Simulation summary

With r2SCAN, we obtain for a (110)-oriented surface of tetragonal HgMgS₂ (#123) (16.3 Å thin film) a work function of 4.89 eV.

With PBEsol, we obtain for the neutral nitrogen vacancy (V(N)) in zinc blende AlN (32-site supercell) a mean outward shift of the defect site's first shell of neighbours of 0.023 Å and a largest shift of a host atom of 0.023 Å.